Within r²SCAN, Tl2InSbSe4 [R-3m] is found to have a static dielectric constant of 93.

MgZnSi2As4 [I-4] was studied in r²SCAN, where its volume equals 22 Å³ per atom.

Within r²SCAN, the (001) surface plane of Rb3Au3Zn4 [P2_1/m] is found to have a surface energy of 0.3 J/m².

Within a fit to the RPA's screening (on r²SCAN's bands), In3Al2BiSb4 [R3m] is found to have an inverse range of the screening of 1.12 Å⁻¹.